Compound & System & Method & Remark & E$_{TS}$(covered) − E$_{TS}$(clean), both relative to the gas phase [eV] \\
\hline
H$_2$* → 2 H* on acac-precovered Rh(211) (2.2 acac/nm²) & 1.78 nm² cell, acac: acetylacetonate & rev-vdW-DF2 & this method missed its lab check on clean surfaces' barriers; the clean surface's cell may differ in width & 0.39 \\
reaction Ru(C6H6)(chd)* → Ru(chd)* + C6H6* on Al-terminated RuAl(100) precovered with 1.2 chd per nm² & 1.61 nm² cell, chd: 1,3-cyclohexadiene & r2SCAN+rVV10//rev-vdW-DF2 & the same calculation in rev-vdW-DF2 missed its lab check on clean surfaces' barriers; DFT didn't follow the whole path; the clean surface's value is doubtful; it binds differently on the clean surface & -0.38 \\
reaction Ir(MeCp)(cod)* → Ir(MeCp)* + cod* on Ir(111) precovered with 0.6 (MeCp) per nm² & 1.61 nm² cell, cod: 1,5-cyclooctadiene & RPBE//rev-vdW-DF2 & DFT didn't follow the whole path; it binds differently on the clean surface; the clean surface's value is doubtful & 0.42 \\
formation of 2 NH$_2$* from N$_2$H$_4$* on Ru(10$\bar{1}$5) with acac preadsorbed at an areal density of 1.8 nm⁻² & 1.69 nm² cell, acac: acetylacetonate & optB88-vdW//rev-vdW-DF2 & the same calculation in rev-vdW-DF2 missed its lab check on clean surfaces' barriers; the clean surface's cell may differ in width & -0.34 \\
the reaction AlH(CH3)2* → AlH(CH3)* + CH3* on Al-terminated γ-TiAl(110) precovered with 4.4 N(CH3)2 per nm² & 1.37 nm² cell & rev-vdW-DF2 & this method missed its lab check on clean surfaces' barriers; the layer rearranges into a higher form than its reference, and a lower one may exist; only an estimate, as no saddle converged; the clean surface's value is doubtful; further bonds break past the saddle & 1.10 \\
reaction MoHCp(CO)3* + H* → MoH(CO)3* + CpH* on Mo(110) precovered with 11.4 H per nm² & 1.75 nm² cell & optB88-vdW//rev-vdW-DF2 & the same calculation in rev-vdW-DF2 missed its lab check on clean surfaces' barriers; the barrier may be far too high, as the path may not begin at the reactant's lowest pose; the path's real top is probably higher; only an estimate, as no saddle converged; the clean surface's cell may differ in width; the clean surface's value is doubtful & 1.44 \\
Al(CH$_3$)$_2$Cl* → Al(CH$_3$)$_2$* + Cl* on the Al-terminated Al$_3$Ti(110) surface with 3.6 CH$_3$CH(CH$_3$)O/nm² preadsorbed & 1.4 nm² cell & r2SCAN+rVV10//rev-vdW-DF2 & the same calculation in rev-vdW-DF2 missed its lab check on clean surfaces' barriers; the saddle has no imaginary mode on a rigid slab; the layer rearranges into a higher form than its reference, and a lower one may exist; it binds differently on the clean surface; the clean surface's value is doubtful & 0.66 \\
the reaction SiH2I2* → SiH2I* + I* on Co/Si-terminated CoSi(100) precovered with 4.3 PF3 per nm² & 1.17 nm² cell & optB88-vdW//rev-vdW-DF2 & the same calculation in rev-vdW-DF2 missed its lab check on clean surfaces' barriers; only an estimate, as no saddle converged; it binds differently on the clean surface & 2.65 \\
dissociation of adsorbed SiH$_3$Cl into adsorbed SiH$_3$ and adsorbed Cl on the Si-terminated (10$\bar{1}$2) surface of NbSi$_2$ precovered with 9.1 Cl per nm² & 1.53 nm² cell & RPBE//rev-vdW-DF2 & the layer has a lower arrangement that the search missed; the barrier may be too high, as the path starts above the reactants' lowest state; the surface itself rearranges; counts from the reactant's rearranged layer; the top may be too high, as its layer is in a higher form than the reactant's; the search may have missed a lower arrangement of the layer; may include a further rebuilding of the surface; it binds differently on the clean surface & 3.38 \\
the reaction SiI2* → SiI* + I* on Si-terminated TaSi2(10-12) precovered with 15.7 Si per nm² & 1.53 nm² cell & optB88-vdW//rev-vdW-DF2 & the same calculation in rev-vdW-DF2 missed its lab check on clean surfaces' barriers; the barrier may be too high, as the path starts above the reactants' lowest state; counts from the reactant's rearranged layer; the top may be too high, as its layer is in a higher form than the reactant's; the layer is metastable; the clean surface's value is doubtful & 0.25 \\
reaction Si2Cl6* → 2 SiCl3* on Si-terminated CoSi2(111) precovered with 2.7 (EtCp) per nm² & 1.49 nm² cell & rev-vdW-DF2 & this method missed its lab check on clean surfaces' barriers; only an estimate, as no saddle converged; the clean surface's cell may differ in width; the clean surface's value is doubtful; it binds differently on the clean surface & 1.16 \\
reaction MoH2Cp2* → MoH2(Cp)* + (Cp)* on Si-terminated tetragonal MoSi2(112) precovered with 6.1 Cl per nm² & 1.65 nm² cell & optB88-vdW//rev-vdW-DF2 & the same calculation in rev-vdW-DF2 missed its lab check on clean surfaces' barriers; the surface itself rearranges; the layer rearranges into a higher form than its reference, and a lower one may exist; the search may have missed a lower arrangement of the layer; may include a further rebuilding of the surface; DFT didn't follow the whole path; it binds differently on the clean surface; the clean surface's value is doubtful & 1.78 \\